Simulation summary

Crystal; Space group; Case; experimental value; Method; Remark; Result
3R-MoSSe; R3m; -; -; GFN1-xTB (tight binding); doubtful: it relaxed to a cell whose proportions differ from the given one's by over 8%; average volume per atom 19 Å³/atom
CaCoSi₂O₆ pyroxene; -; -1% uniaxial deformation along [010]; -; GGA-PBEsol; -; calculated VBM–CBM gap 0.0 eV
ordered Ga₀.₅Al₀.₅As; P1; P1-ordered; -; LDA; -; calculated VBM–CBM gap 0.9 eV
ordered Pt₂Ge₀.₅Si₀.₅; P6̄m2; -; -; GGA-PBE; -; average volume per atom 16 Å³/atom
rock-salt SnTe; Fm-3m; -1% biaxial strain in the (110) plane; unstrained SnTe (Fm-3m): density 6.445 g/cm³ (single crystal, 300 K); GGA-PBEsol; -; "density 6.708 g/cm3; mean distance to the closest neighbouring atom 3.106 angstrom; minimum first-shell distance around Sn 3.106 angstrom; maximum first-shell Sn–neighbour separation r_max 3.133 angstrom; strain component in the direction normal to (110) 0.689 %"
CaCr₃Mn₄O₁₂; Im3̄; -; -; r²SCAN; -; calculated band gap on the k-point mesh, which may exceed the true gap (0 if below 0.1 eV) 0.00 eV
NaBaHfBiO₆; F4̄3m; -2.25% uniaxial deformation along [110]; -; r²SCAN; -; "elastic strain energy 4.992 meV per atom; axial stress under uniaxial loading (tensile positive) -4.976 GPa"
CaSrTi₂O₆; Pmm2; +2.25% uniaxial deformation along [100]; -; r²SCAN; -; average volume per atom 12 Å³/atom
TiSn₃O₈; I4̄2m; -; -; GGA-PBE; doubtful; orientationally averaged effective hole mass (harmonic average) 5.392 m_0
Ga4TeSe2S; P3m1; +1% uniaxial strain along [11-20], other dimensions held; -; PBE+D3(BJ); -; effective mass of electrons 0.11 m_0
TiSnS4; P3m1; -; -; HSE; -; calculated direct gap E_g,dir 1.306 eV
W₂Ti₂C₃Si; P3̄m1; [112̄0]–[11̄00] shear strain: +1.2%; -; PET-OMAD-S (machine-learned potential); -; "elastic strain energy 0.634 meV per atom; τ_shear 1.486 GPa"
Cs₂NaAuCl₆; I4/mmm; -; -; PBE+D3(BJ); -; average volume per atom 31 Å³/atom
ZrNb₃C₄; R3̄m; -; -; LDA; -; DOS within ~0.2 eV of E_F 0.323 states/eV per atom
Fe₆CoNi; Amm2; (001) biaxial strain, ε = +0.5%; -; GGA-PBEsol; -; "maximum first-shell Ni–neighbour separation r_max 2.463 angstrom; strain component in the direction normal to (001) -0.371 %"
zinc-blende GaN; F4̄3m; -; -; r2SCAN+D4; -; relative energy vs. the wurtzite polymorph 7.34 meV per atom
Pt4S5Se3; Pm; -; -; GGA-PBE; -; DOS within ~0.4 eV of E_F 0.166 states/eV per atom
ordered Hf₀.₇₅Ti₀.₂₅B; Cmmm; external pressure of 9 GPa; -; SevenNet-l3i5 (machine-learned potential); -; average volume per atom 13 Å³/atom
In6AlP5As2; R3m; -; -; GGA-PBEsol; -; calculated VBM–CBM gap 0.3 eV
FePtNi; P3m1; -; -; EAM (force field); -; "isotropic shear modulus μ (Hill approximation) 47.60 GPa; aggregate Young's modulus Y (VRH) 130.6 GPa; elastic stiffness c11 272.6 GPa; elastic stiffness c12 147.2 GPa; elastic stiffness c13 109.0 GPa; elastic stiffness c33 261.2 GPa"
LaYLu₂O₆; Pm; -; -; GGA-PBE; -; average volume per atom 14 Å³/atom
MgSnSeTe; P6̄m2; -; -; LDA; doubtful: it includes the strain energy of another functional's geometry; ΔH_f -0.4 eV atom⁻¹
orthorhombic BaTiO₃; -; -; BaTiO3 (tetragonal, P4mm): smallest direct gap 3.05 eV (single crystal, 298 K, from k^2 extrapolation, optical absorption edge); HSE; -; calculated direct gap E_g,dir 3.818 eV
Mg₂SnSiN₄; I4̄; -; -; GGA-PBE; -; calculated VBM–CBM gap 2.2 eV
Tl₂Cu₂SnS₄; Ibam; (100) biaxial strain, ε = +2.4%; -; PET-OMat-S (machine-learned potential); -; "elastic strain energy 2.407 meV per atom; half-trace of the in-plane stress tensor (compression negative) 0.670 GPa"
SnWS₂Se₂; P3m1; -; -; r2SCAN+rVV10; -; lowest optical phonon frequency at Γ (imaginary shown as negative) 24.10 cm-1
Li₁₂Mn₄SO₁₁; Amm2; -; -; B3LYP; not the ground state; largest atomic spin magnetic moment 3.644 μB
MnFeSe₂; P4̄m2; -; -; r2SCAN+rVV10; -; net magnetic moment μ 1.0 μB/atom
HfSSe; P3m1; P3m1 ordered phase, 25% dissimilar pairs; -; r2SCAN+D3(BJ); -; "cell parameter a 3.683 angstrom; unit-cell parameter c 24.13 angstrom; density 6.785 g/cm3; mean distance to the closest neighbouring atom 2.588 angstrom"
ordered Ba₀.₅Sr₀.₅Pt₅; P6/mmm; (0001) biaxial strain, ε = +1%; -; GGA-PBE; -; calculated VBM–CBM gap 0.0 eV
CdZn₂O₃; I4̄m2; -; -; GGA-PBEsol; -; lowest optical phonon frequency at Γ (imaginary shown as negative) 73.56 cm-1
CGeSi₁₀; Cm; -; -; PET-OMat-S (machine-learned potential); -; lowest optical phonon frequency at Γ (imaginary shown as negative) 93.07 cm-1